{"compound": "AuRhScZn", "space_group": "No. 47", "method": "LDA", "electronic density of states near the Fermi level (within about 0.2 eV) [states/eV per atom]": 0.527, "average Fermi velocity [10⁵ m/s]": 4.553}
{"compound": "AgIn₄Ni", "space_group": "No. 123", "method": "WC", "electronic density of states near the Fermi level (within about 0.2 eV) [states/eV per atom]": 0.378}
{"compound": "TaAgCu2", "space_group": "Fm-3m", "method": "SCAN", "electronic density of states near the Fermi level (within about 0.2 eV) [states/eV per atom]": 0.371, "average Fermi velocity [10⁵ m/s]": 4.808}
{"compound": "Hf₂RhRu", "space_group": "No. 225", "method": "WC", "electronic density of states near the Fermi level (within about 0.2 eV) [states/eV per atom]": 0.763, "average Fermi velocity [10⁵ m/s]": 4.006}